Calculated properties

compound, space group, system, theory, remark, result
WC, P-6m2, "free-standing 0.85 nm diameter [2-1-10] nanowire, 16 atoms per repeat, as W8C8, 300 K, current along the wire", r²SCAN, "not checked against measurements; magnetic here, unlike the bulk, perhaps spuriously; functionals differ widely on its moments; its moments gain little, and may vanish with more k-points; another spin state competes", ballistic conductance (Fermi level shifted by -0.2 eV) 5.30 G₀; ballistic conductance (Fermi level shifted by -0.1 eV) 6.09 G₀; ballistic conductance (Fermi level shifted by +0.1 eV) 4.81 G₀; ballistic conductance (Fermi level shifted by +0.2 eV) 6.81 G₀
outward C diffusion at Rh(110), -, "1.6 C nm⁻², initial state: lowest-energy site 2.15–4.3 Å deep, final state: lowest-energy site ≤ 2.15 Å deep", BEEF-vdW on rescaled rev-vdW-DF2 geometries, -, overall barrier (without zero-point energy) 1.49 eV
a-InGaZnO (In:Ga:Zn = 10:1:1), -, "In atom (bonded to 5 O; 3.61 Å from the defect) at an O vacancy holding one H (charge +1; as H on metal; the missing O was bonded to 2 In, 1 Ga and 1 Zn; nearest metals In at 2.1 Å, Zn at 2.2 Å, In at 2.2 Å, Ga at 2.4 Å and In at 3.6 Å)", LAK on r2SCAN geometries, "such values missed their lab check, which had only other elements; a learned potential made the glass; the sign means little, as η is near 1", quadrupole coupling C_Q of ¹¹⁵In -176 MHz
"NaCl-type Al0.75Sc0.25N with Ge on 6.25% of cation sites, compensated by 2.08% cation-site vacancies", -, "fully relaxed, single Al32Sc12Ge3N48 SQS", GGA-PBEsol, not checked against measurements, lattice constant a 4.180 Å
β-Si3N4(0001) with 6.0 NH2 and 6.0 NH per nm², -, "etch step (*N)2GeF2 + H2O(g) → (*N)GeF2(OH) + *NH (H2O breaking the Ge-N back bond; once the site has reacted with 1 HF; Ge in place of the reacting Si atom; the site also has a dative bond to *NH2), 1.50 nm² cell", RPBE//r2SCAN+rVV10, not checked against measurements; other bonds change too, "reaction energy (from the separated reactants to the product, at the best site found) -0.44 eV"
rearranged clean β-Ga2O3(010) + 20.4 H(ads) per nm², -, 1.37 nm^2 surface supercell, rev-vdW-DF2//r2SCAN+rVV10, "a rebuilt layer, which a real surface needn't reach", shift of the vacuum level from the unmodified surface (against the potential deep in the slab) -1.38 eV
"hydroxylated monoclinic HfO2(-111), with 2.3 terminal OH and 2.3 bridging OH per nm²", -, "band of the bend of OH bonded to two Hf (the lower in wavenumber of 2 such; one mode per cell) at the reacting site before the step O-H* + SiMe2(NMe2)2 → O-SiMe2(NMe2)* + HNMe2, 1.3 nm² cell", r2SCAN+rVV10, not checked against measurements, "infrared intensity (per cell, field normal to the surface) 35 km/mol"
germanium (Ge), -, substitutional Au, r2SCAN with HSE06 band edges, a further charge may be stable; this method missed its lab check, lowest stable charge -1 e
monoclinic (P21/c) HfO2 with Ba on 3.12% of the cation sites and compensating vacancies on 1.56% of the O sites, -, "clamped to the polar phase's (111) plane at -2% biaxial strain, in its own lowest orientation, one quasi-random Hf31BaO63 cell", GGA-PBEsol, not checked against measurements; the monoclinic phase is strongly distorted, shortest edge of the pseudocubic cell 5.053 Å; middle edge of the pseudocubic cell 5.137 Å; longest edge of the pseudocubic cell 5.348 Å
amorphous indium zinc oxide with an atomic In:Zn ratio of 1:1, -, "Zn atom (bonded to 4 O; 3.89 Å from the defect) at an O vacancy holding two H (charge 0; as two H on metals; the missing O was bonded to 2 In and 1 Zn; nearest metals Zn at 1.9 Å, In at 2.0 Å, In at 2.1 Å, In at 3.1 Å and In at 3.4 Å)", HSE06 on r2SCAN geometries, such values missed their lab check; a learned potential made the glass; includes a lasting rearrangement of the glass, quadrupole coupling C_Q of ⁶⁷Zn 23.5 MHz
conversion of cyclic CHCHCHCHCHCHCHCH to open-chain CHCHCHCHCHCHCHCH (both adsorbed) on Cu(111), -, -, r2SCAN+rVV10//rev-vdW-DF2, "the same calculation in rev-vdW-DF2 missed its lab check; only an estimate, as no saddle converged", activation barrier from the adsorbed reactant 2.07 eV; energy of the transition state relative to the gas-phase reactant -0.47 eV
a shorted capacitor of polar (Pca21) Hf0.5Zr0.5O2 (001) between Mo(110) electrodes, -, "8 cation planes thick, ordered alloy, bcc Mo strained to fit the film, abrupt single-domain model, polarization counted from cubic fluorite, polarized from bottom to top, with one O moved from the film's outermost layer into the electrode at the bottom interface, one per 79 Å², neutral cell, planes counted from the interface that the polarization points away from", r2SCAN+rVV10, not checked against measurements; the moved atom left the layer that it was put in, defect-induced band shift relative to the Fermi level in cation plane 1 0.05 eV; defect-induced band shift relative to the Fermi level in cation plane 2 -0.02 eV; defect-induced band shift relative to the Fermi level in cation plane 3 -0.03 eV; defect-induced band shift relative to the Fermi level in cation plane 4 -0.02 eV; defect-induced band shift relative to the Fermi level in cation plane 5 -0.01 eV; defect-induced band shift relative to the Fermi level in cation plane 6 0.00 eV
Si-substituted anatase TiO2 (1 Si on Ti sites per 8 formula units), -, "(101) epilayer, in-plane biaxial strain 0%, space group P-42m, anatase prototype axes, monodomain, strain clamped, T = 0 K", LDA, the same calculation in r2SCAN+rVV10 missed its lab check; r2SCAN+rVV10 missed a lab check of how strain shifts anatase's soft mode, "polarization induced by 1 MV/cm (normal to the film, in the softer sense) 3.21 μC/cm²; energy density stored at 1 MV/cm (normal to the film, in the softer sense) 1.59 J/cm³"
amorphous gallium zinc oxide with an atomic Ga:Zn ratio of 2:1, -, "Ga atom (bonded to 4 O at 1.81 to 1.91 Å) (the higher in coupling of 2 such), pristine, quenched model 2", r²SCAN, such values missed their lab check; a learned potential made the glass, quadrupole coupling C_Q of ⁷¹Ga 27.8 MHz; field-gradient asymmetry η 0.26
α-cristobalite SiO2(101) with 4.9 single Si-OH groups per nm², -, "reaction O-H* + SiMe3(NC4H8) → O-SiMe2(NC4H8)* + CH4 (first ligand exchange), periodic surface cell, 1.63 nm²", HSE06-D3(BJ)//r2SCAN+rVV10, r2SCAN+rVV10 missed its lab check on barriers, activation barrier (from the adsorbed state) 1.98 eV; transition-state energy (relative to the separated reactants) 0.91 eV; reverse barrier (from the adsorbed products) 2.97 eV
a-InGaZnO (In:Ga:Zn = 2:1:1), -, "Zn atom (neighbours O at 1.88, 2.04, 2.18 and 2.21 Å; H at 1.93 Å; nearest metal Ga at 2.85 Å; 1.93 Å from the defect) at an O vacancy holding one H (charge +1; as H on metal; the missing O was bonded to 2 In and 2 Zn; nearest metals Zn at 2.0 Å, In at 2.2 Å, In at 2.2 Å, Zn at 2.5 Å and Zn at 3.5 Å)", LAK on r2SCAN geometries, "such values missed their lab check; a learned potential made the glass; the sign means little, as η is near 1", quadrupole coupling C_Q of ⁶⁷Zn -32.4 MHz; field-gradient asymmetry η 0.90
Si-terminated fluorite CoSi2(111) with one adsorbed N atom per cell, -, "cut with its top layer 0.77 Å above the next (Co) layer, 147 Å² surface cell", LAK + Boltzmann transport, the same calculation in r2SCAN missed its lab check on pure metals, "diffuseness 1 - p of electron scattering (share of drift momentum lost, 0 if specular) 0.729; added resistivity times thickness per surface of a thick film 13.89 μΩ cm nm; diffuse-scattering cross-section per defect 63.3 Å²; rise in resistivity times thickness over the clean surface's, scaled to one defect per nm² 12.06 μΩ cm nm"
cleavage of the Ge–O bond by H3PO4 in water for the GeF3-OGe(OH)3 cluster model of GeO2, -, "3 additional explicit H₂O, etchant at 1 mol L⁻¹, associative reaction path", r2SCAN-D4/SMD//B3LYP-D4, this method missed its lab check, "Gibbs energy barrier at 25 °C (largest rise from the reactants or any minimum reached first) 46.1 kJ/mol; log10 of the Eyring rate per bond in s⁻¹ (25 °C, 1 mol/L of etchant) 4.7"
gas-phase dissociative electron attachment e⁻ + Cu(NMe2) → Cu⁻ + NMe2, -, -, B2GP-PLYP-D3(BJ)//ωB97X-D3(BJ), not checked against measurements, thermochemical threshold energy at 0 K 0.86 eV
gaseous Ir(NH2)2, -, name: diamidoiridium, r2SCAN-D4//ωB97X-D3(BJ), not checked against measurements, vertical ionization energy 7.96 eV; vertical electron affinity 0.94 eV; adiabatic electron affinity 1.04 eV; anion vertical detachment energy 0.98 eV
inward diffusion of C at the Ir(100) surface, -, "1.7 C atoms/nm², from its most stable site up to 2.15 Å deep to that 2.15 to 4.3 Å deep", BEEF-vdW + harmonic transition-state theory on rescaled rev-vdW-DF2 geometries and vibrations, "the real surface reconstructs, unlike this one", log10 of the rate constant in s⁻¹ (200 °C) -5.9; log10 of the rate constant in s⁻¹ (300 °C) -2.6; log10 of the rate constant in s⁻¹ (400 °C) -0.3
"a-SiOC (9 at.% C, H-free, Si42C10O64 supercell)", -, "one NO molecule, lowest-energy interstitial site of one cell, centre 3.09 Å from the nearest pristine host atom, shortest contact with the host N···O 2.87 Å, static configuration", r2SCAN+rVV10, the glass is a bond-switching model; the search can miss sites where the gas takes an electron or reacts, harmonic wavenumber of the guest with the glass held still (highest mode) 1990 cm-1; harmonic wavenumber of the guest with the glass held still (2nd highest mode) 130 cm-1; harmonic wavenumber of the guest with the glass held still (3rd highest mode) 100 cm-1; harmonic wavenumber of the guest with the glass held still (4th highest mode) 70 cm-1; harmonic wavenumber of the guest with the glass held still (5th highest mode) 60 cm-1; harmonic wavenumber of the guest with the glass held still (6th highest mode) 30 cm-1
clean (10-10) surface of AlN, -, "etch step *NH2 + *NH → *N + NH3(g) (NH3 forming from NH2 and a neighbouring NH; once the site has reacted with 3 HF), 0.93 nm^2 surface supercell", r2SCAN+rVV10, -, Bader charge of the reacting H atom at the transition state 0.42 e
gas-phase reaction Bi(nPr)3 → Bi(nPr)2 + nPr, -, -, ωB97M(2)//PBE0-D3(BJ), not checked against measurements, bond dissociation enthalpy at 298 K 210.1 kJ/mol